Simulation summary

## Sc3Ni8Rh [R3m]
r2SCAN results
mean Bader basin volume (Sc): 10.3 Å³
mean Bader basin volume (Ni): 13.4 Å³
mean Bader basin volume (Rh): 18.0 Å³

## C8H7N3S2 [P212121]
r2SCAN+rVV10 results
electrons per atom (filled shells, S 3p): 4.4
band centre from the valence band top (filled shells, S 3p): -1.62 eV

## Hf₃Cu₄Ga₄ [Immm, orthorhombic]
r2SCAN results
field gradient Vzz (Cu): -1.92 ×10²¹ V/m²
field gradient's asymmetry (Cu): 0.09
quadrupole coupling size (Cu): 10.2 MHz
highest NQR line (Cu): 5.11 MHz

## Eu₂Zn₂As₃ [C2/m, monoclinic]
r2SCAN results
elastic constant (C44): 47.2 GPa
elastic constant (C55): 39.4 GPa
elastic constant (C66): 34.3 GPa
elastic constant (C15): -8.1 GPa
elastic constant (C25): 4.2 GPa
elastic constant (C35): -5.5 GPa